FeLuO₃ (Cmcm) by r2SCAN+U → formation enthalpy -2.8 eV atom⁻¹
Ba2NiCoO6 (C2/m) by r2SCAN+U → formation enthalpy -1.9 eV atom⁻¹
CaCs₂S₂ (R3̄m) by r2SCAN+rVV10 → volume per atom 34 Å3/atom
KNaNi₂O₄ (P1̄) by r2SCAN+U → formation enthalpy -1.3 eV atom⁻¹